Q: What does r2SCAN+rVV10 give for a neutral Ge atom on In's site in InAs(110) clean surface (A = 1.57 nm² per surface cell)?
A: The average germanium–host bond length in the first atomic layer of the surface is 2.47 angstrom, the average bond distance ⟨r⟩ to the surrounding host atoms for Ge in the second atomic plane is 2.52 angstrom, the average germanium–host bond length (germanium in the third atomic layer) is 2.54 angstrom, the average Ge–host bond length in the fourth layer is 2.54 angstrom and the mean Ge-host bond distance (Ge in the 6th atomic layer) is 2.55 angstrom.